DFT results

* SrCa4Rh in Immm: DFT (r2SCAN) avg. Bader charge (Sr) 0.67 e, avg. Bader charge (Ca) 0.69 e, avg. Bader charge (Rh) -3.43 e